Simulation summary

r²SCAN+rVV10 gives SbAsI4Br2 (space group P1) a theoretical density of 4.72 g/cm³ and a cohesive energy (E_coh) of 2.19 eV/atom. r2SCAN gives Li2PdH3 (space group I4/mmm) a theoretical density of 4.19 g/cm³, an E_compound − E_competing phases of 73 meV/atom, a cohesive energy (E_coh) of 2.72 eV/atom and a density of states at the Fermi energy of 0.14 per eV per atom. r²SCAN+rVV10 gives RhAlNa2O4 (space group C2/m, No. 12) a theoretical density of 4.99 g/cm³, an E_compound − E_competing phases of 5 meV/atom and a cohesive energy (E_coh) of 5.01 eV/atom. r2SCAN predicts that NaAsF6 (space group Cm) has a theoretical density of 2.81 g/cm³. r2SCAN predicts that TaNb2O3 (space group P42/mmc) has a theoretical density of 9.20 g/cm³, an E_compound − E_competing phases of 5 meV/atom and a cohesive energy (E_coh) of 7.09 eV/atom. r2SCAN predicts that Fe8Zr3Li (space group P-4m2, No. 115) has a theoretical density of 6.99 g/cm³, an E_compound − E_competing phases of 85 meV/atom, a cohesive energy (E_coh) of 4.73 eV/atom and a density of states at the Fermi energy of 0.53 per eV per atom. r2SCAN predicts that ScRbSi (space group P4/nmm, No. 129) has a theoretical density of 2.76 g/cm³, an E_compound − E_competing phases of 235 meV/atom and a cohesive energy (E_coh) of 3.49 eV/atom. r2SCAN gives OsGdH6 (space group R3m, No. 160) a theoretical density of 6.81 g/cm³, an E_compound − E_competing phases of 170 meV/atom and a cohesive energy (E_coh) of 3.52 eV/atom. PBEsol gives AlNaRb2Cl6 (space group Fm-3m, No. 225) a theoretical density of 2.83 g/cm³. r2SCAN predicts that Pd8Ti (space group I4/mmm, No. 139) has a theoretical density of 11.19 g/cm³, an E_compound − E_competing phases of -18 meV/atom, a cohesive energy (E_coh) of 4.52 eV/atom and a density of states at the Fermi energy of 0.90 per eV per atom. r2SCAN predicts that ThSe (space group P-6m2, No. 187) has a theoretical density of 9.48 g/cm³, a cohesive energy (E_coh) of 5.88 eV/atom and a density of states at the Fermi energy of 0.575 per eV per atom. Experimentally, ThSe (NaCl type, Fm-3m) has a density of 10.16 g/cm³ (X-ray density, X-ray diffraction). r2SCAN predicts that Ga2SrN2 (space group R-3m, No. 166) has a theoretical density of 5.89 g/cm³, an E_compound − E_competing phases of 130 meV/atom and a cohesive energy (E_coh) of 3.99 eV/atom. r2SCAN predicts that Pd2NaH2 (space group I4/mmm, No. 139) has a theoretical density of 7.23 g/cm³, an E_compound − E_competing phases of 73 meV/atom, a cohesive energy (E_coh) of 2.95 eV/atom and a density of states at the Fermi energy of 0.17 per eV per atom. r2SCAN gives HgInF4 (space group P-1) a theoretical density of 6.09 g/cm³, an E_compound − E_competing phases of 28 meV/atom and a cohesive energy (E_coh) of 3.36 eV/atom. r2SCAN predicts that Al8CdAg (space group R3m, No. 160) has a theoretical density of 4.35 g/cm³, an E_compound − E_competing phases of 31 meV/atom, a cohesive energy (E_coh) of 3.25 eV/atom and a density of states at the Fermi energy of 0.31 per eV per atom. r2SCAN predicts that ZnLaPO (space group P4/nmm, No. 129) has a theoretical density of 5.76 g/cm³, an E_compound − E_competing phases of -112 meV/atom and a cohesive energy (E_coh) of 4.99 eV/atom. r2SCAN predicts that L21 AlMnCo2 has a theoretical density of 7.31 g/cm³, a cohesive energy (E_coh) of 4.42 eV/atom and a density of states at the Fermi energy of 0.41 per eV per atom. r²SCAN+rVV10 gives AgAlTe2 (space group I-42d) a theoretical density of 5.35 g/cm³, an E_compound − E_competing phases of -32 meV/atom and a cohesive energy (E_coh) of 3.38 eV/atom. r²SCAN+rVV10 gives Cs2Se2 (space group Immm, No. 71) a theoretical density of 3.74 g/cm³, an E_compound − E_competing phases of 43 meV/atom and a cohesive energy (E_coh) of 2.88 eV/atom. rev-vdW-DF2 predicts that Bi2Sn2K5H3 (space group P3m1, No. 156) has a theoretical density of 3.79 g/cm³. r2SCAN gives Au2Sr4BaO8 (space group I4/mmm, No. 139) a theoretical density of 7.16 g/cm³, an E_compound − E_competing phases of -7 meV/atom and a cohesive energy (E_coh) of 4.78 eV/atom. r2SCAN predicts that Cs2BrClF2 (space group I4mm, No. 107) has a theoretical density of 3.87 g/cm³, an E_compound − E_competing phases of 10 meV/atom and a cohesive energy (E_coh) of 2.96 eV/atom. r2SCAN gives HfLiKTe3 (space group P2_1/m, No. 11) a theoretical density of 5.26 g/cm³, an E_compound − E_competing phases of -5 meV/atom and a cohesive energy (E_coh) of 3.75 eV/atom. PBEsol predicts that La3Th (space group Pm-3m) has a theoretical density of 8.33 g/cm³ and a density of states at the Fermi energy of 1.94 per eV per atom. PBEsol gives PtBaH3 (space group I4/mcm, No. 140) a theoretical density of 8.70 g/cm³ and a density of states at the Fermi energy of 0.13 per eV per atom. r2SCAN predicts that Mg3CAs (space group Pm-3m, No. 221) has a theoretical density of 3.27 g/cm³, an E_compound − E_competing phases of 250 meV/atom, a cohesive energy (E_coh) of 3.27 eV/atom and a density of states at the Fermi energy of 0.52 per eV per atom. r2SCAN predicts that Cu5AgS4 (space group P-4, No. 81) has a theoretical density of 5.71 g/cm³, a cohesive energy (E_coh) of 3.64 eV/atom and a density of states at the Fermi energy of 0.80 per eV per atom. r2SCAN predicts that MgCaAsH (space group P3m1, No. 156) has a theoretical density of 2.98 g/cm³, an E_compound − E_competing phases of 102 meV/atom and a cohesive energy (E_coh) of 3.11 eV/atom. r²SCAN+rVV10 gives Lu2Te4O11 (space group C2/c, No. 15) a theoretical density of 7.34 g/cm³, an E_compound − E_competing phases of -14 meV/atom and a cohesive energy (E_coh) of 5.01 eV/atom. r2SCAN gives Tc2WZr (space group Fm-3m, No. 225) a theoretical density of 12.10 g/cm³, an E_compound − E_competing phases of -39 meV/atom, a cohesive energy (E_coh) of 6.85 eV/atom and a density of states at the Fermi energy of 0.28 per eV per atom. r2SCAN gives AlBeCoTi (space group F-43m, No. 216) a theoretical density of 5.01 g/cm³, an E_compound − E_competing phases of 19 meV/atom and a cohesive energy (E_coh) of 4.64 eV/atom. r2SCAN predicts that Rb2CaO2 (space group Ibam) has a theoretical density of 3.64 g/cm³, an E_compound − E_competing phases of 63 meV/atom and a cohesive energy (E_coh) of 3.71 eV/atom.